Simulation summary

Q: What does PBE+D3(BJ) give for rhombohedral As2PbSn (R3m) (on the lattice of PbGeAs2)?
A: The mean distance to the nearest neighbour is 2.629 Å and the mean distance from the Sn site to its 4 nearest neighbours is 2.610 Å.

Task: estimate the PBEsol result for 21R-CSi (-3% uniaxial strain along [1-100], other dimensions held).
Answer: mean distance to the nearest neighbour 1.855 Å, shortest distance from Si to its first shell of neighbours 1.854 Å and longest distance from Si to its first shell of neighbours 1.885 Å

Task: estimate the PBEsol result for monoclinic Ge4Pd3Pt (Pm) (-3% biaxial strain in the (001) plane, other dimensions held).
Answer: mean distance to the nearest neighbour 2.450 Å, shortest distance from Pt to its first shell of neighbours 2.452 Å and longest distance from Pt to its first shell of neighbours 2.909 Å

Q: What does PBEsol give for beta-tin-type InSb (I-4m2) (+1.6% biaxial strain in the (001) plane, other dimensions held)?
A: The mean distance to the nearest neighbour is 3.055 Å, the shortest distance from In to its first shell of neighbours is 3.055 Å and the longest distance from In to its first shell of neighbours is 3.163 Å.